First-principles data

Within r2SCAN molecular dynamics, the recoil ejection of CH3 from the surface of amorphous SiO2 with 2.1 OSiMe3 and 2.1 OH per nm² (4.962 eV of recoil energy imparted along the outward normal to the entire CH3 moiety, attached via 1 C–Si bond with its C lying 0.92 Å beneath the topmost atom, 1.45 nm² simulation cell, 0 K, single run) (remark: a learned potential made the glass) is found to have a kinetic energy of the CH3 centre-of-mass motion normal to the surface after 6.7 fs of 3.99 eV, a kinetic energy of the CH3 centre-of-mass motion normal to the surface after 14.48 fs of 2.49 eV, a kinetic energy of the CH3 centre-of-mass motion normal to the surface after 25.83 fs of 1.15 eV, a kinetic energy of the CH3 centre-of-mass motion normal to the surface after 40.74 fs of 0.54 eV and a kinetic energy of the CH3 centre-of-mass motion normal to the surface after 63.24 fs of 0.26 eV.